At the HSE06 level, an added N atom (bonded to 4 Si at 1.76 to 1.96 Å; 2.3 Å into the 4H-SiC from the interface) at N on C's site with added H (charge +2; 0.5 Å into the 4H-SiC from the interface) in a stack of SiO2 on 4H-SiC(11-20) (remark: one small model of the interface) shows a ground-state IAO charge of N of -0.94 e.

At the HSE06 level, an N atom (bonded to 1 H at 1.03 Å and 2 Si at 1.72 to 1.75 Å; 2.5 Å from the defect's centre; 2.6 Å into the amorphous Si3N4 from the interface at the metal face (0001) of Al0.25Ga0.75N) at an N dangling bond (backed by two Si and one Ga) (charge 0; spin moment 1 μB; 1.1 Å into the amorphous Si3N4 from the interface at the metal face (0001) of Al0.25Ga0.75N) in a stack of Si3N4/Al0.25Ga0.75N stack with interfaces on the polar Al0.25Ga0.75N faces (remark: one small model of the interface) shows a ground-state IAO charge of N of -0.94 e.